Task: estimate the r2SCAN+rVV10 result for one triplet O2 molecule in La2Si2O7 in the amorphous state (at one cell's bottleneck, in a ring of 3 La, 2 Si and 5 O atoms, centred 1.63 Å from the nearest atom of the undisturbed glass, closest contact O to O 2.34 Å, at the transition state) (remark: a learned potential made the glass; bonds of the glass change; the search can miss sites where the gas takes an electron or reacts; one of the path's saddles is unconfirmed, so the barrier may be too low; a lower path may be missing).
Answer: harmonic wavenumber of the guest with the glass held still (highest mode) 1440 cm-1, harmonic wavenumber of the guest with the glass held still (2nd highest mode) 340 cm-1, harmonic wavenumber of the guest with the glass held still (3rd highest mode) 280 cm-1, harmonic wavenumber of the guest with the glass held still (4th highest mode) 190 cm-1 and harmonic wavenumber of the guest with the glass held still (5th highest mode) 140 cm-1

Task: estimate the r2SCAN+rVV10 result for one H2O molecule in GeS2 in the amorphous state (site of lowest insertion energy in one supercell, nearest atom of the unperturbed glass 2.41 Å from its center, tightest contact H–S 2.14 Å, thermal motion neglected) (remark: a learned potential made the glass; bonds of the glass change).
Answer: harmonic wavenumber of the guest with the glass held still (highest mode) 3320 cm-1, harmonic wavenumber of the guest with the glass held still (2nd highest mode) 3210 cm-1, harmonic wavenumber of the guest with the glass held still (3rd highest mode) 1580 cm-1, harmonic wavenumber of the guest with the glass held still (4th highest mode) 790 cm-1, harmonic wavenumber of the guest with the glass held still (5th highest mode) 770 cm-1 and harmonic wavenumber of the guest with the glass held still (6th highest mode) 490 cm-1